Calculated properties

| Formula | System | Theory | Remark | Mean adsorption energy per O atom (O taken from gaseous H2O minus H2, negative if exothermic) [eV] |
|---|---|---|---|---|
| layer of atomic O on the Si-terminated C54-TiSi2(111) surface | axes a < b < c, 10.3 O atoms/nm² | r²SCAN+rVV10 on rescaled rev-vdW-DF2 geometries | the same calculation in rev-vdW-DF2 missed its lab check on pure metals; the clean surface is partly reconstructed; metastable, as a structure with one of the layer's atoms under the surface lies lower | -1.37 |
| layer of atomic O on the Ir(111) surface | O at a coverage of 5.2 × 10¹⁸ atoms m⁻² | r²SCAN+rVV10 on rescaled rev-vdW-DF2 geometries | the same calculation in rev-vdW-DF2 missed its lab check on pure metals | 0.60 |
| layer of atomic O on the Si-terminated tetragonal WSi2(112) surface | O at a coverage of 9.7 × 10¹⁸ atoms m⁻² | BEEF-vdW on rescaled rev-vdW-DF2 geometries | the same calculation in rev-vdW-DF2 missed its lab check on pure metals; the layer reconstructs the surface, and other reconstructions may be lower | -1.23 |
| a layer of atomic O on the Al-terminated Al3Ti(110) surface | 10.0 O atoms/nm² | RPBE on rescaled rev-vdW-DF2 geometries | the same calculation in rev-vdW-DF2 missed its lab check on pure metals; the layer reconstructs the surface, and other reconstructions may be lower; metastable, as a structure with one of the layer's atoms under the surface lies lower | -1.46 |
| layer of atomic O on the Al-terminated Al3Ta(110) surface | O at a coverage of 10.0 × 10¹⁸ atoms m⁻² | BEEF-vdW on rescaled rev-vdW-DF2 geometries | the same calculation in rev-vdW-DF2 missed its lab check on pure metals; metastable, as a structure with one of the layer's atoms under the surface lies lower | -1.52 |
| layer of atomic O on the Al/Ni-terminated NiAl(110) surface | O at a coverage of 5.7 × 10¹⁸ atoms m⁻² | r²SCAN+rVV10 on rescaled rev-vdW-DF2 geometries | the same calculation in rev-vdW-DF2 missed its lab check on pure metals; metastable, as a structure with another adatom moved lies lower | -1.13 |
| layer of atomic O on the Al/Sc-terminated Al3Sc(111) surface | O at a coverage of 10.3 × 10¹⁸ atoms m⁻² | RPBE on rescaled rev-vdW-DF2 geometries | the same calculation in rev-vdW-DF2 missed its lab check on pure metals; the layer reconstructs the surface, and other reconstructions may be lower | -1.86 |
| layer of atomic O on the Si-terminated NiSi2(111) surface | O at a coverage of 5.9 × 10¹⁸ atoms m⁻² | BEEF-vdW on rescaled rev-vdW-DF2 geometries | the same calculation in rev-vdW-DF2 missed its lab check on pure metals; the layer reconstructs the surface, and other reconstructions may be lower; metastable, as a structure with a displaced host atom lies lower | -0.40 |